With r2SCAN, we obtain for Pt50SnBi [R-3] a calculated band gap of 0.00 eV. Calculations on Sc8WN10 [C2/m] with r2SCAN yield an energy of formation of -1.86 eV/atom. With r2SCAN, we obtain for HfN(20-21) [P63/mmc] a surface energy of 2.22 J/m2. With r2SCAN, we obtain for Ta3Ge2C2 [P-3m1] a net moment of 0.00 μB/atom. With r2SCAN, we obtain for BaAu2SnSe4 [Pban] a volume of 30.4 Å³/atom. Calculations on AgZnBeAlTe4 [I-4] with HSE06 yield a calculated least direct gap of 2.50 eV. With r2SCAN, we obtain for AcCu3O4 [Pm-3n] a net moment of 0.00 μB/atom. Calculations on EuMg3(BF4)8 [C2/m] with HSE06 yield a calculated band gap of 4.44 eV. With HSE06, we obtain for LiMg2BeGa3Te8 [P-4] a calculated band gap of 2.34 eV. With r2SCAN+rVV10, we obtain for Pr3CBr5 [C2/m] (remark: 4f levels left out) a calculated band gap of 2.20 eV. Calculations on ordered Mg0.25Cd0.25Zn0.5BeTe2 [P-4] with r2SCAN yield a volume of 26.7 Å³/atom. With r2SCAN, we obtain for ScRu4Ga4(001) [I4mm] a surface energy of 1.33 J/m2. Calculations on Ta5O8 [P4/m] with r2SCAN+rVV10 yield a net moment of 0.00 μB/atom. Calculations on Cu11O12 [C2/m] with r2SCAN+U+rVV10 (remark: the magnetic order is undecided) yield a largest atomic moment of 0.64 μB, a magnetisation of 0.00 T, a size of the spin polarisation at Fermi level of 0.00 % and a lead of parallel spins over the best other order of -27 meV per magnetic atom. With HSE06, we obtain for Na2SrTeI2 [P4/nmm] a calculated least direct gap of 2.55 eV. With r2SCAN, we obtain for Ni4Zn2AlGe(0001) [R-3m] (without spin polarization) a surface energy of 1.57 J/m2.